Computed values

formula; symmetry; theory; states at the Fermi level [per eV per atom]
Ga3 Ni1; Cmcm, No. 63; DFT-r2SCAN; 0.25